We ran r2SCAN on YNi3B (Imma) and found that its absorption cross section per unit volume of a small sphere in water from 400 to 700 nm is 20 μm²/μm³ and its absorption cross section per unit volume of a small sphere in water from 700 to 1350 nm is 4.2 μm²/μm³.